Calculated properties

Within DFT-HSE06, Rh2CdHg3 (Cmmm) (-3% [010] uniaxial strain) is found to have a volume of 18 Å³/atom.